DFT results

Formula  System  Method  Remark  q_Bader(Hf) [e]  Combined Bader charge of the ligands [e]  Outward movement of the Hf atom [Å]  Shortest surface bond of the Hf atom [Å]  Remaining back-bond count of the Hf atom to the surface
bare a-HfO2  top Hf atom (originally bonded to 5 O) carrying 2 CF3COO (the surface has 2 H on its O atoms), periodic surface cell, 1.19 nm² in area  r²SCAN+rVV10  a state may be metastable; one patch of a glass that a learned potential made  2.77  -1.60  0.25  2.07  5